First-principles data

Task: estimate the r2SCAN result for Sc2Rh3In (#164).
Answer: product of λ and the phonons' mean square energy in r2SCAN, with any correction for spin-orbit coupling 31 meV² and logarithmic mean energy of the phonons that couple in r2SCAN, with any correction for spin-orbit coupling 17.2 meV

Task: estimate the r2SCAN result for Y2Rh3Ga5 (#72).
Answer: product of λ and the phonons' mean square energy in r2SCAN, with any correction for spin-orbit coupling 91 meV² and logarithmic mean energy of the phonons that couple in r2SCAN, with any correction for spin-orbit coupling 14.0 meV

Q: What does r2SCAN give for TiGeSi (#15)?
A: The product of λ and the phonons' mean square energy in r2SCAN, with any correction for spin-orbit coupling is 261 meV² and the logarithmic mean energy of the phonons that couple in r2SCAN, with any correction for spin-orbit coupling is 24.8 meV.

Task: estimate the r2SCAN result for TiZnGa2 (P4/mmm).
Answer: product of λ and the phonons' mean square energy in r2SCAN, with any correction for spin-orbit coupling 114 meV² and logarithmic mean energy of the phonons that couple 22.6 meV

Q: What does Eliashberg theory (on r2SCAN's linear response, with PBEsol's spin-orbit correction) give for Zr2PbC MAX phase?
A: The product of λ and the phonons' mean square energy in r2SCAN, with any correction for spin-orbit coupling is 358 meV² and the logarithmic mean energy of the phonons that couple in r2SCAN, with any correction for spin-orbit coupling is 17.6 meV.

Task: estimate the Eliashberg theory (on r2SCAN's linear response, with PBEsol's spin-orbit correction) result for ordered Hf0.25Zr0.75 (#194).
Answer: product of λ and the phonons' mean square energy in r2SCAN, with any correction for spin-orbit coupling 102 meV² and logarithmic mean energy of the phonons that couple in r2SCAN, with any correction for spin-orbit coupling 12.4 meV

Q: What does r2SCAN give for ScS (#194)?
A: The product of λ and the phonons' mean square energy in r2SCAN, with any correction for spin-orbit coupling is 201 meV² and the logarithmic mean energy of the phonons that couple is 23.0 meV.

Q: What does r2SCAN give for ZrRu3B (#221)?
A: The product of λ and the phonons' mean square energy in r2SCAN, with any correction for spin-orbit coupling is 193 meV², the logarithmic mean energy of the phonons that couple in r2SCAN, with any correction for spin-orbit coupling is 22.2 meV and the depairing current density without defects is 0.00 MA/cm².

Q: What does r2SCAN give for Mo2NiB2 (Immm)?
A: The product of λ and the phonons' mean square energy in r2SCAN, with any correction for spin-orbit coupling is 357 meV² and the logarithmic mean energy of the phonons that couple is 30.0 meV.

Task: estimate the r2SCAN result for La4B2N5 (C2/m).
Answer: product of λ and the phonons' mean square energy in r2SCAN, with any correction for spin-orbit coupling 601 meV² and logarithmic mean energy of the phonons that couple in r2SCAN, with any correction for spin-orbit coupling 29.8 meV

Task: estimate the Eliashberg theory (on r2SCAN's linear response, with PBEsol's spin-orbit correction) result for CrB-type HfAl (#63).
Answer: product of λ and the phonons' mean square energy in r2SCAN, with any correction for spin-orbit coupling 150 meV² and logarithmic mean energy of the phonons that couple 13.7 meV

Task: estimate the r2SCAN result for Sr3Nb4O12 (Im-3).
Answer: product of λ and the phonons' mean square energy in r2SCAN, with any correction for spin-orbit coupling 510 meV² and logarithmic mean energy of the phonons that couple 37.3 meV

Q: What does r2SCAN give for CaPdIn (Pnma)?
A: The product of λ and the phonons' mean square energy in r2SCAN, with any correction for spin-orbit coupling is 52 meV² and the logarithmic mean energy of the phonons that couple is 10.5 meV.

Task: estimate the Eliashberg theory (on r2SCAN's linear response, with PBEsol's spin-orbit correction) result for ThWSi2 (#62).
Answer: product of λ and the phonons' mean square energy in r2SCAN, with any correction for spin-orbit coupling 297 meV² and logarithmic mean energy of the phonons that couple 12.5 meV

Task: estimate the r2SCAN result for Ti2TcAl (#225).
Answer: product of λ and the phonons' mean square energy in r2SCAN, with any correction for spin-orbit coupling 145 meV² and logarithmic mean energy of the phonons that couple in r2SCAN, with any correction for spin-orbit coupling 21.8 meV

Q: What does r2SCAN give for 4H hexagonal Ag?
A: The product of λ and the phonons' mean square energy in r2SCAN, with any correction for spin-orbit coupling is 26 meV² and the logarithmic mean energy of the phonons that couple is 11.9 meV.